Simulation summary

Within DFT (r2SCAN), amorphous Ta75Si25 with one Ta atom replaced by Zn (site average) (remark: not checked against measurements; a learned potential made the glass; some hops end in hardly any well; sites were chosen for an easy hop of the host's atom) is found to have an energy barrier for hopping into an adjacent Ta vacancy of 0.30 eV and a vacancy-assisted diffusion activation energy measured from the Ta self-diffusion value (difference of migration barriers, less the binding to the vacancy) of -0.33 eV.
Within r2SCAN+rVV10, a top Sc atom (originally bonded to 6 F) carrying 1 NMe2 (the surface has 1 F fewer) on ScF3 (100) facet at its site of sixfold coordination (A = 1.62 nm² per surface cell) is found to have a net Bader charge on the Sc atom of 2.23 e, a Σq_Bader over the ligands of -0.58 e, a Δz of the Sc atom (positive outward) of -0.29 Å, a minimum Sc-surface bond length of 2.01 Å and a number of bonds anchoring the scandium atom to the surface that remain of 5.
Within LAK ΔSCF on r2SCAN geometries, a Ga atom (neighbours O at 1.80, 1.80, 1.81 and 1.97 Å; nearest metal In at 3.00 Å; 2.84 Å from the defect) at an O vacancy (charge +2; the missing O was bonded to 1 In and 2 Ga; nearest metals Ga at 2.0 Å, In at 2.6 Å, Zn at 2.8 Å, Ga at 2.8 Å and Ga at 3.2 Å) in underdense amorphous InGaZnO4 of density 5.24 g/cm³ (remark: not checked against measurements; a learned potential made the glass; includes a lasting rearrangement of the glass; without the cell's charged background, about 0.2 eV higher per unit of positive charge) is found to have a Ga 2p BE shift vs. mean Ga BE of the defect-free film of -0.38 eV.
Within r2SCAN + one-dimensional multiphonon theory with HSE06 coupling, the hydrogen–phosphorus complex (H_{i}–P_{N}) in GaN (overall spin moment 1 μB when the defect charge is 0, 0 μB when it is -1, metastable arrangement when it is -1) (remark: one charge is never the lowest (negative U); such values missed their lab check badly, and real capture can be far faster) is found to have a direct nonradiative multiphonon electron capture cross section at T = 300 K, initial charge state 0 of 2.9e-16 cm².